Calculations on the dissociative attachment process e + HfCl3I → Cl⁻ + HfCl2I in the gas phase with r2SCAN-D4//ωB97X-D3(BJ) (remark: not checked against measurements) yield a thermodynamic threshold (T = 0 K) of 1.67 eV.
With B3LYP-D4/C-PCM, we obtain for the first transition state in the aqueous oxidation of the Si-C bond of Si(OSiH3)3-CH3 (a cluster model of a low-k organosilicate) by HO2⁻ (3 further explicit waters, etchant at 1 mol/L, multistep oxidation; at this point: Si-O forms) a d(Si–C) for the bond to the leaving group of 1.841 angstrom, an imaginary frequency magnitude of 68 cm-1, a Si-O distance (forming bond) of 2.650 angstrom and a forming bond–leaving group bond angle of 76 degrees.